First-principles data

Crystal  Symmetry  Case  Method  Remark  Result  lab value
TiNi$_2$ZnAl$_4$  I4/mmm, #139  vanadium-for-titanium substitution, sublattice concentration 1/4  LDA  doubtful: it includes the strain energy of another functional's geometry  substitution energy E$_{sub}$ 0.58 eV  -
Ru$_4$CoAl$_5$  P4/mmm, #123  -  PBEsol  without LO-TO splitting  maximum zone-center phonon frequency (no LO-TO splitting) 386 cm⁻¹  -
LiSrAs (010) surface  Pnma, #62  thickness t = 11.2 Å  LDA  -  E$_{vac}$ − E$_{CBM}$ 2.33 eV  -
TiVO$_4$  P$\bar{1}$, #2  sulfur-for-oxygen substitution (S$_\text{O}$) (site 3 of 4), sublattice concentration 1/24  HSE06  doubtful  theoretical max. energy gap near E$_F$ 2.427 eV  -
TaV$_5$Rh$_2$  P$\bar{4}$m2, #115  -  PBEsol  -  lattice parameter a 4.771 Å; length of lattice vector c 4.842 Å  -
MgSc$_5$Ir$_4$ (110) surface  P4/mmm, #123  thickness t = 8.9 Å  optB88-vdW  -  near-Fermi-level density of states (DOS, window half-width ≈ 0.2 eV) 0.732 states/eV per atom  -
Cu2HgSnS2Se2  P1  -  r²SCAN  -  theoretical band gap E$_g$ 0.00 eV  -
In$_2$Ga$_2$P$_3$As  Amm2, #38  -  HSE06  -  theoretical max. energy gap near E$_F$ 1.399 eV; theoretical HOMO-LUMO gap 1.399 eV  -
Zr$_6$PdSe$_2$ (10$\bar{1}$0) surface  P$\bar{6}$2m, #189  thickness t = 6.4 Å  r²SCAN  -  surface energy γ 1.33 J/m²  -
Hf$_3$Si$_2$  P4/mbm, #127  gold-for-silicon substitution (AuSi), sublattice concentration 1/12  r²SCAN  -  near-Fermi-level density of states (DOS, window half-width ≈ 0.4 eV) 0.648 states/eV per atom  -
Al$_2$BP$_2$As  I$\bar{4}$m2, #119  -  PBEsol  -  mean atomic volume 17.9 Å³ per atom  -
FePt$_2$ (110) surface  I4/mmm, #139  thickness t = 9.6 Å  HSE06  doubtful: it includes the strain energy of another functional's geometry  surface energy γ 2.00 J/m²  -
Ti2Co2Cu  P4/mbm  (100) surface, 13.3 Å film  r²SCAN  -  workfunction 3.84 eV  -
KMgH$_9$C$_2$O$_{10}$  P$\bar{1}$, #2  neutral vacancy on the hydrogen sublattice (VH) (site 1 of 5), supercell size: 46 atoms  PBEsol  -  theoretical max. energy gap near E$_F$ 4.618 eV; theoretical HOMO-LUMO gap 0.472 eV  -
tetragonal URu2Si2 (uranium ruthenium silicide)  I4/mmm, #139  -  LDA  not the ground state  near-Fermi-level density of states (DOS, window half-width ≈ 0.2 eV) 1.516 states/eV per atom; spin polarisation in the vicinity of the Fermi level 55.41 %; largest atomic spin magnetic moment 1.340 μB  ordered moment = 0.03 μB (for U, low temperature ordered moment)
Zn$_2$SnSe$_4$  P$\bar{4}$2m, #111  -  SOGGA11  -  reflectance R at λ = 589 nm 23.19 %; real refractive index (589 nm) 2.800; extinction coefficient at 589 nm 0.375; real refractive index (193 nm) 2.008; extinction coefficient at 193 nm 1.493  -
Ta$_4$Ru  I4/m, #87  -  r²SCAN  -  mean atomic volume 17.0 Å³ per atom  -
CaSc2In3  P4/mmm  La substituting for Ca, 1 in 4  LDA  -  near-Fermi-level density of states (DOS, window half-width ≈ 0.4 eV) 0.718 states/eV per atom  -
monoclinic Rh2PdPtO4 (rhodium palladium platinum oxide)  P2/m, #10  -  HSE06  -  theoretical band gap E$_g$ 0.00 eV  -
In$_3$AlP$_3$Sb  Pm, #6  -  evGW0@r²SCAN  -  theoretical max. energy gap near E$_F$ 0.509 eV; theoretical HOMO-LUMO gap 0.509 eV  -
Ag4Cu  Cmcm  (001) surface, 6.0 Å film  r²SCAN  -  theoretical band gap E$_g$ 0.00 eV  -
YLuCl$_2$Br$_4$  C2, #5  -  rev-vdW-DF2  -  mean atomic volume 32.5 Å³ per atom  -
MoB (molybdenum monoboride)  C2/c, #15  magnesium-for-molybdenum substitution (MgMo), sublattice concentration 1/14  r²SCAN-L  -  near-Fermi-level density of states (DOS, window half-width ≈ 0.4 eV) 0.422 states/eV per atom  -
Fr$_4$IrO$_4$  C2/m, #12  neutral vacancy on the iridium sublattice (VIr), supercell size: 36 atoms  PBE0  not the ground state; doubtful  theoretical max. energy gap near E$_F$ 0.634 eV  -